{"formula": "amorphous InGaZnO₄ generated with a cooling rate of 270 K/ps", "case": "O atom (neighbours Ga at 1.89 Å (which has 5 O), Ga at 1.92 Å (4 O), Zn at 1.93 Å (4 O); 3.53 Å from the defect) at interstitial H (charge -1; as H on metal; nearest metals Ga at 1.7 Å, Zn at 1.8 Å, Zn at 2.6 Å, In at 3.0 Å and Ga at 3.1 Å)", "xc": "r²SCAN ΔSCF", "remark": "not checked against measurements; a learned potential made the glass; usually not the lowest form at this charge; without the cell's charged background, about 0.2 eV higher per unit of positive charge", "core-level O 1s binding-energy shift (relative to its element's mean in the defect-free film) [eV]": -0.17}